First-principles data

formula	system	method	remark	quadrupole coupling C_Q of ¹¹⁵In [MHz]
non-crystalline In-Zn oxide of metal composition In:Zn = 5:1	In atom (bonded to 6 O; 3.73 Å from the defect) at an O vacancy holding two H (charge 0; as two H on metals; the missing O was bonded to 3 In; nearest metals In at 1.8 Å, In at 2.3 Å, In at 2.4 Å, In at 3.1 Å and In at 3.3 Å)	LAK on r2SCAN geometries	such values missed their lab check, which had only other elements; a learned potential made the glass	131
non-crystalline In-Zn oxide of metal composition In:Zn = 2:1	In atom (bonded to 6 O; 2.71 Å from the defect) at interstitial H (charge -1; as a hydroxyl; nearest metals Zn at 2.4 Å, Zn at 2.6 Å, In at 2.7 Å, In at 2.8 Å and In at 2.8 Å)	LAK on r2SCAN geometries	such values missed their lab check, which had only other elements; a learned potential made the glass; it may ionize in a larger cell; metals trap two of the electrons, and in HSE06 such forms are almost never as stable as charge +1	164